Simulation summary

1. La2IrSi3 [P6/mmm]: DFT (r2SCAN) magnetic moment 0.00 μ_B/atom
2. Cs<sub>6</sub>Cr<sub>7</sub>Te<sub>10</sub> [Amm2]: DFT (r2SCAN) magnetic moment 0.17 μ_B/atom
3. YCuTe<sub>2</sub> [P3m1]: DFT (r2SCAN) magnetic moment 0.00 μ_B/atom
4. Y<sub>3</sub>Ni<sub>2</sub>BeB<sub>6</sub> [Cmmm]: DFT (r2SCAN) magnetic moment 0.00 μ_B/atom
5. BaAlGe [P-6m2]: DFT (r2SCAN) magnetic moment 0.00 μ_B/atom
6. Rb<sub>3</sub>Li<sub>4</sub>Mg<sub>4</sub>H<sub>5</sub>F<sub>10</sub> [Cmmm]: r²SCAN+rVV10 magnetic moment 0.00 μ_B/atom
7. SrIr2O4 [Pnma]: DFT (r2SCAN) magnetic moment 0.00 μ_B/atom
8. Na<sub>6</sub>Zn<sub>5</sub>Mo<sub>11</sub>N<sub>22</sub> [P3m1]: DFT (PBEsol) magnetic moment 0.00 μ_B/atom
9. Pd<sub>4</sub>CuH<sub>2</sub> [I4/m]: DFT (r2SCAN) magnetic moment 0.00 μ_B/atom
10. Ag<sub>3</sub>Cu<sub>3</sub>P<sub>2</sub>S<sub>8</sub> [P1]: DFT (r2SCAN) magnetic moment 0.00 μ_B/atom
11. LuMnGa [Pnma]: DFT (r2SCAN) magnetic moment 0.00 μ_B/atom
12. SiO<sub>2</sub> [C2/m]: DFT (r2SCAN) magnetic moment 0.00 μ_B/atom
13. Ba<sub>5</sub>Ca<sub>2</sub>Rh<sub>3</sub> [Cmc2<sub>1</sub>]: DFT (r2SCAN) magnetic moment 0.00 μ_B/atom
14. MoOs<sub>4</sub>B<sub>5</sub> [P-6m2]: DFT (r2SCAN) magnetic moment 0.00 μ_B/atom
15. Ni<sub>2</sub>Be<sub>2</sub>Si [P3m1]: DFT (r2SCAN) magnetic moment 0.00 μ_B/atom
16. CrN<sub>2</sub>H<sub>2</sub> [P6<sub>3</sub>/mmc]: r²SCAN+rVV10 magnetic moment 0.00 μ_B/atom
17. MgGe3Te4 [Cm]: r²SCAN+rVV10 magnetic moment 0.00 μ_B/atom
18. Mg4B6O12S [I-43m]: DFT (r2SCAN) magnetic moment 0.00 μ_B/atom
19. Hf2CoCuSn2 [Pmn21]: DFT (r2SCAN) magnetic moment 0.00 μ_B/atom
20. Al2WN3 [I4/mmm]: DFT (r2SCAN) magnetic moment 0.00 μ_B/atom
21. (NH<sub>4</sub>)<sub>2</sub>PbBiTe<sub>2</sub>F<sub>3</sub> [R3m]: DFT (r2SCAN) magnetic moment 0.00 μ_B/atom
22. MnRuAl3 [I4mm]: DFT (r2SCAN) magnetic moment 0.00 μ_B/atom
23. orthorhombic ZnSiN<sub>2</sub> [Pna2<sub>1</sub>]: hybrid DFT (HSE06) magnetic moment 0.00 μ_B/atom
24. Bi8Zr3Ti5O28 [P1]: r²SCANh magnetic moment 0.00 μ_B/atom